DFT results

- AlGaN2 (space group R-3m, No. 166): LAK calculated direct band gap 3.896 eV
- mixed-valence perovskite AuBr3Cs: r2SCAN+D4 calculated direct band gap 0.446 eV [experiment: optical gap 1.6 eV (distorted perovskite, optical reflectivity)]